aqueous [Ti(NH2O)(OH)3(H2O)], roughly octahedral, singlet, ligand bound by 1 O on N and 1 amine N; ligand, in any protonation state: hydroxylamine | ωB97M-V/SMD//B3LYP-D4 with no outer waters | Wiberg bond order from Ti to the ligand's O on N: 0.73 | Wiberg bond order from Ti to the ligand's amine N: 0.39 | lowest Wiberg bond order from Ti to hydroxide: 0.87 | highest Wiberg bond order from Ti to hydroxide: 0.97 | Wiberg bond order from Ti to water: 0.13